[DFT-HSE06] PbTe2(0 0 1) (space group Pa-3), 15.3 Å slab: theoretical smallest valence-to-conduction band gap at the same k-point = 1.134 eV